1. AmPt6B2 (space group P6/mmm): r²SCAN N(EF) including spin-orbit coupling 0.67 per eV per atom
2. Ba2AgAuAs2 (space group P-6m2): r2SCAN+rVV10 average Bader volume of Ba 26.4 Å³, average Bader volume of Ag 24.0 Å³, average Bader volume of Au 27.6 Å³, average Bader volume of As 29.2 Å³